Computed values

crystal & space group & system & method & remark & result \\
\hline
cubic copper & #225 & Mg_Cu-H_i pair, supercell size: 108 sites & RPBE on rescaled r²SCAN geometries & not checked against measurements & binding energy (most stable structure identified, positive for attraction and negative for repulsion) 0.006 eV \\
one Ru atom on free-standing monolayer 1H-MoS2 with O in place of one S of the upper face & - & - & HSE06+rVV10 on r²SCAN+rVV10 geometries & the same calculation in r2SCAN+rVV10 missed its lab check & depth of the deepest binding site below the free-atom energy (positive if bound) 2.49 eV; relative energy of the permeation transition state (reference: isolated atom) 0.33 eV; energy relative to an adatom on the pristine sheet at its deepest site 0.00 eV; saddle-point energy for permeation through the sheet, relative to an adatom on the pristine sheet 2.82 eV \\